First-principles data

CaIrN (space group P42/mmc) was studied in r²SCAN+rVV10, where its enthalpy of formation equals -0.76 eV per atom.

W(PO<sub>4</sub>)N (space group P4mm) was studied in r2SCAN, where its net spin moment equals 0.00 μB per atom.

Within PBEsol, for the best-conducting or the mean polarisation, Mg3Zn5B (space group P-62m) (wavelength: 633, thickness: 10) is found to have an energy of the first plasmon for the polarisation of highest conductivity or averaged over polarisations of 12.61 eV.

Cs<sub>4</sub>Br<sub>3</sub>Cl<sub>9</sub> (space group Pm) was studied in r²SCAN+rVV10, where its net spin moment equals 0.00 μB per atom.

Within r²SCAN+D4, TeO<sub>2</sub> (space group P2<sub>1</sub>2<sub>1</sub>2<sub>1</sub>) is found to have a low-frequency dielectric constant of 15.4. Experiment gives TeO2 (P41212) a static permittivity of 23.4 (single crystal, 298 K).

CdCl2-type CdBr2 (space group R-3m) was studied in r²SCAN+rVV10, where its enthalpy of formation equals -1.05 eV per atom. As measured, it has a formation enthalpy of -316 kJ/mol (298 K).

Within r2SCAN, LiHfSiAs (space group P4/nmm) is found to have a net spin moment of 0.00 μB per atom.

MgOs2Si (space group Fm-3m) was studied in PBEsol, where its net spin moment equals 0.00 μB per atom.

PbAl<sub>2</sub>O<sub>4</sub> (space group Ama2) was studied in r2SCAN, where its ρ equals 5.47 g/cm^3, its energy above the convex hull of competing phases equals 18 meV per atom and its cohesive energy (E<sub>coh</sub>) equals 5.75 eV per atom. Experiment gives PbAl2O4 (P21) a density of 5640 kg/m³.

Within r²SCAN+rVV10, averaged at 300 K, HfZrSeS<sub>5</sub> (space group Pm) is found to have an average hole effective mass of 1.47 m₀.

Within r2SCAN, NaCu<sub>2</sub>O<sub>3</sub> (space group Pmmn) is found to have a mean atomic volume of 11.9 A^3/atom.

RaBe2S3 (space group Cmcm) was studied in r2SCAN, where its calculated E<sub>gap</sub> equals 3.56 eV.

HgHfCl<sub>4</sub> (space group C2/c) was studied in r2SCAN, where its electron effective mass equals 4.11 m₀.

Within r²SCAN+rVV10, RaPbHf<sub>2</sub>S<sub>6</sub> (space group R3) is found to have a mean atomic volume of 24.4 A^3/atom.

Tm<sub>3</sub>ScTe<sub>6</sub> (space group C2/m) was studied in r2SCAN, where its enthalpy of formation equals -1.58 eV per atom.

Within r2SCAN, Si12O23 (space group C2) is found to have a mean atomic volume of 15.2 A^3/atom.